We ran r2SCAN, of the electrons alone, at long wavelengths on Zn3V2O8 (Cmce) and found that its optical birefringence is 0.037 and its real part of the refractive index is 2.141.

When tetragonal CaCr4C4 (I4/m, no. 87) is calculated with DFT (r2SCAN), the B_0 is 188 GPa.

We ran DFT (r2SCAN) on tetragonal LaPdCuSi2 (I-4m2, no. 119) and found that its calculated density is 6.84 g/cm^3, its E_hull (compound itself excluded from the hull) is 0 meV atom⁻¹, its atomisation energy per atom is 5.04 eV/atom and its density of states at the Fermi energy is 0.36 per eV per atom.

In the lab, CsSb (P212121) shows a band gap of 0.8 eV. When alpha-CsSb is calculated with hybrid DFT (HSE06), the calculated E_g is 1.11 eV.

When tetragonal DyCu4Zn2 (I4/mmm, no. 139) is calculated with anisotropic Eliashberg theory in r2SCAN, the anisotropic Migdal–Eliashberg critical temperature T_c calculated with r²SCAN is 0.3 K.

We ran hybrid DFT (HSE06) on tetragonal LiCeF5 (I41/a, no. 88) and found that its calculated min. direct gap is 4.52 eV and its calculated band gap with SOC is 4.32 eV.

We ran TASK on rhombohedral Sn2O3 (R-3, no. 148) and found that its calculated E_g is 3.76 eV.

When Ag2In2SeS3 (C2) is calculated with hybrid DFT (HSE06), the magnetic moment per atom is 0.00 μ_B/atom.